Calculated properties

PBEsol run on 8-formula-unit perovskite CaTiO3 cell containing 1 La and 1 Na in place of Ca atoms, lowest arrangement found, stress-free, space group Pm, pseudocubic axes a ≤ b ≤ c (remark: not checked against measurements; the perovskite cell's tilts and polarity may come from its cation order; includes local shifts around the defects) finished: mean polar displacement of Ti along a = 0.000 Å, mean polar displacement of Ti along b = 0.001 Å, mean polar displacement of Ti along c = 0.085 Å
a mean-field microkinetic model on r2SCAN+rVV10//rev-vdW-DF2 (worse than guessing on published processes) run on EBCHDRu–purge–H2O–purge sequence for thermal ALD of Ru on a Ru(10-11) substrate, doses: 10 Pa for 2 s then 100 Pa for 10 s, with 5 s purges, PhEt: ethylbenzene, chd: 1,3-cyclohexadiene (remark: this model missed its lab check; the model has no sink for the precursor's carbon, so any that stays limits growth) finished: lowest temperature of the ALD window (scanned from 50 to 400 °C) = 375 °C